First-principles data

Ru2LaSb2 (I4/mmm, #139) was studied in r2SCAN, where its intrinsic resistivity at 300 K equals 30 micro-ohm cm.

GaNb4C2P (P-6m2, #187) was studied in r2SCAN, where its intrinsic resistivity at 300 K equals 25 micro-ohm cm.